First-principles data

1. interstitial O near the interface of SiO2 on 4H-SiC(11-20), 1.0 Å into the amorphous SiO2 from interface 2, bonded to 2 Si at charge +2, bonded to 2 Si at charge -2, Fermi level at the VBM of 4H-SiC, against O2 molecules: HISS (remark: one site in one model; not checked against measurements) formation energy (charge 0) -1.06 eV
2. m-HfO₂, vacancy–Sc defect pair (Vac_{O}–Sc_{Hf}), on the O site with 4 Hf neighbours at a mean 2.20 Å, net spin 0 μB at charge -1 and 1 μB at charge -2: HISS (remark: the pair isn't bound at some charges) mass-weighted displacement ΔQ between the charge states (-1/-2) 2.19 amu^½ Å, largest displacement of an atom between the charge states (-1/-2) 0.09 Å
3. inward diffusion of H at the Si-terminated ZrSi2(021) surface, axes c < a < b, the most weakly bound atom of an adsorbed layer of 9.8 H atoms/nm² (6 per cell), with the others left on the surface, from its most stable site up to 2.58 Å deep to that 2.58 to 5.16 Å deep, no tunneling: rev-vdW-DF2 + harmonic transition-state theory (remark: not checked against measurements) log10 of the rate constant in s⁻¹ (200 °C) 9.4, log10 of the rate constant in s⁻¹ (300 °C) 10.1, log10 of the rate constant in s⁻¹ (400 °C) 10.5
4. VN (#187), Si on the N site (Si_{N}): PBEsol on r²SCAN geometries (remark: not checked against measurements) solution energy (against bulk Si and N2) 6.77 eV
5. Ru (Fm-3m), in uniaxial strain normal to (100), lateral lattice held: r2SCAN (remark: run without spin, though a magnetic state lies lower at the highest stress) lowest phonon frequency (over a small supercell's wavevectors without the translations, negative if imaginary, at 6% tensile strain) 1.76 THz
6. clean GaAs(110), band of the rock of CH3 bonded to Si (mixed with the antisymmetric Si-C stretch of CH3 bonded to Si; the 3rd highest in wavenumber of 3 such; 3 modes per cell) at the reacting site after the step SiMe3(NMe2) → SiMe3* + NMe2*, 1.4 nm² cell: r²SCAN+rVV10 (remark: the product may have lower forms) harmonic wavenumber of the band's lowest mode 681 cm-1, harmonic wavenumber of the band's highest mode 703 cm-1
7. Ruddlesden-Popper Ba4Zr3O10, (001) film at 0% biaxial strain, space group I4/mmm, the ideal Ruddlesden-Popper cell's axes a ≤ b, single domain at 0 K and fixed strain: r²SCAN+rVV10 with PBEsol's Born charges and ε∞ (remark: not checked against measurements) permittivity between fields of ±1 MV/cm (normal to the film) 27.5, polarization induced by 1 MV/cm (normal to the film) 2.34 μC/cm², energy density stored at 1 MV/cm (normal to the film) 1.17 J/cm³
8. amorphous In-Ga-Zn oxide (In:Ga:Zn = 3:1:1), Ga atom (bonded to 4 O; 3.60 Å from the defect) at an O vacancy holding one H (charge +1; as H on metal; the missing O was bonded to 2 In and 2 Zn; nearest metals Zn at 1.7 Å, Zn at 1.8 Å, In at 2.5 Å, In at 2.7 Å and Zn at 3.6 Å): HSE06 on r²SCAN geometries (remark: such values missed their lab check; a learned potential made the glass) quadrupole coupling C_Q of ⁷¹Ga 11.5 MHz
9. 3C-SiC (#216), interstitial Pt atom (Ptᵢ), charge +2, no free-carrier scattering, 1e20 defects/cm³, 300 K, relaxation-time approximation: HSE06 (partly with r²SCAN force constants) + T-matrix and Boltzmann transport (remark: the same calculation in r2SCAN missed its lab check on dopants that give free carriers; the defect's scattering is probably a little low; may not be converged in the phonon mesh; from a small supercell, whose images affect the defect strongly) phonon frequency (below which 50% of the heat is carried) 5.5 THz, phonon mean free path (below which 50% of the heat is carried) 86 nm
10. a single Hf adatom on monolayer 1T-ZrS2: rev-vdW-DF2 (remark: the same calculation in r2SCAN+rVV10 missed its lab check on metal adatoms) adsorption energy from the free atom (negative if bound) -5.641 eV
11. Hf replacing Si near the interface of HfO₂ on Si(001), 8.1 Å into the Si from interface 2, the lower (001) face of Si against HfO2, at a site bonded to 4 Si: HSE06 (remark: one site in one model; one charge is only metastable; includes a wider rearrangement of the stack; its depth differs with its charge) transition level above valence band of Si (+2/0) -0.11 eV, transition level below conduction band of Si (+2/0) 1.24 eV, transition level above valence band of amorphous HfO2 (+2/0) 2.66 eV, transition level below conduction band of amorphous HfO2 (+2/0) 2.89 eV, transition level above valence band of Si (+1/0) -0.37 eV, transition level below conduction band of Si (+1/0) 1.49 eV
12. N3≡Ga• dangling bond near the SiO₂/Al₀.₂₅Ga₀.₇₅N polar-face interfaces, 0.6 Å into the Al0.25Ga0.75N from interface 1, the metal face, (0001), of Al0.25Ga0.75N against SiO2, total charge 0, reaction: among the atoms of Ga• + HCl, a step that breaks Ga-Cl, Ga-H, Ga-O and Cl-H and forms Al-Cl and O-H: r²SCAN + harmonic transition-state theory (remark: one path at one site in one model; a more direct path may be much lower; may include a change elsewhere in the stack; only H's modes are counted, with one too many at the saddle; no tunnelling; not checked against measurements) kinetic isotope effect on the reverse rate, hydrogen over deuterium (at 125 °C) 3.4, kinetic isotope effect on the reverse rate, hydrogen over deuterium (at 400 °C) 1.9
13. α-cristobalite SiO₂(101) surface with 4.9 single silanol groups per nm², Cl atom (in ClHOSb; bonded to Sb) of the adsorbed product of the step O-SbCl2* + H2O → O-SbCl(OH)* + HCl (earlier: SbCl3 binds at O-H and loses Cl as HCl), coverage 0.61 per nm²: PBEsol ΔSCF on r²SCAN+rVV10 geometries (remark: its lab check passed, but had no case like this; the product may have lower forms; less sure, as electrons probably drifted into a level that the hole pulls down) core-level Cl 2p3/2 binding energy (from the vacuum level of the adsorbate-free surface, calibrated to one measured line) 204.99 eV
14. TiN(111) surface with every next-layer N site occupied by NH, reaction N-TiI3* + NH3 → N-TiI2(NH2)* + HI (co-reactant's ligand exchange; following N-H* + TiI4 → N-TiI3* + HI; the grafted Ti is bonded to one N and two NH of the surface), 0.93 nm² cell: transition-state theory on RPBE//r²SCAN+rVV10 (remark: r2SCAN+rVV10 missed its lab check on barriers; a higher saddle may lie on the way; the reference surface isn't in its lowest form) log10 of the rate of crossing the barrier in s⁻¹ (from the gas at 1 Torr, per free site, 100 °C) -14.9, log10 of the rate of crossing the barrier in s⁻¹ (from the gas at 1 Torr, per free site, 200 °C) -11.2, log10 of the rate of crossing the barrier in s⁻¹ (from the gas at 1 Torr, per free site, 300 °C) -8.7, log10 of the rate of crossing the barrier in s⁻¹ (from the gas at 1 Torr, per free site, 400 °C) -7.0, log10 of the rate constant of crossing the barrier in s⁻¹ (from the adsorbed state, 100 °C) -9.0, log10 of the rate constant of crossing the barrier in s⁻¹ (from the adsorbed state, 200 °C) -4.5
15. a-Ga-Zn-O (cation ratio Ga:Zn = 1:5), O atom (bonded to 4 Zn; 2.94 Å from the defect) at an O vacancy holding one H (charge +1; as H on metal; the missing O was bonded to 1 Ga and 3 Zn; nearest metals Zn at 1.7 Å, Zn at 2.1 Å, Zn at 2.2 Å, Ga at 3.0 Å and Zn at 3.4 Å): r2SCAN (remark: such values missed their lab check; a learned potential made the glass) quadrupole coupling C_Q of ¹⁷O -0.67 MHz, field-gradient asymmetry η 0.36
16. solid Ga(C9H16NO2)3 (C9H16NO2 has SMILES CCOCCN=C(C)C=C(C)[O-]), molecular crystal, space group P21/c, 4 formula units per primitive cell: r²SCAN-D4//rev-vdW-DF2 (remark: the same calculation in rev-vdW-DF2 missed its lab check on differences between like compounds) static sublimation energy (no vibrations) 153.5 kJ/mol, sublimation enthalpy at 298 K (estimated as the static energy minus 2RT) 148.6 kJ/mol, D4 dispersion part of the static sublimation energy 105.4 kJ/mol